B$_2$PSb (R3m) / SevenNet-l3i5+D3(BJ) (machine-learned potential) / volume: 14.3 Å³/atom
Hf$_2$TaNb$_3$C$_4$ (C2) / GGA-PBEsol / calculated band gap: 0.00 eV
Ir$_2$NiAg$_2$ (R-3m) / r²SCAN+rVV10 / net magnetic moment: 0.13 μB/atom
hcp nickel (P6$_3$/mmc), +3% shear strain between [1-100] and [11-20] / GGA-PBEsol / calculated band gap: 0.00 eV; vs experiment: unstrained Ni (Fm-3m): band gap = 0 eV (a metal, no gap)
TaWMo$_2$S$_8$ (P3m1), on the lattice of TaWV2S8 / rVV10 / density of states within about 0.4 eV of the Fermi level: 0.191 states/eV per atom
CrB-type scandium monosilicide, -2% uniaxial strain along [010] / r²SCAN / longest distance from Sc to its first shell of neighbours: 2.924 Å / mean transverse strain: 0.298 %
Ni6Zn2N (Fm-3m) / r²SCAN / phonon-limited resistivity at 300 K: 34.8 μΩ cm
ZrPd$_2$Au (I4/mmm), at 20 GPa / r²SCAN / lowest optical phonon at the zone centre (negative if imaginary): 145.8 cm⁻¹